Calculated properties

At the r2SCAN+U level, NaAgFe₂O₄ (P3̄m1, No. 164) shows a calculated minimum direct band gap of 1.82 eV.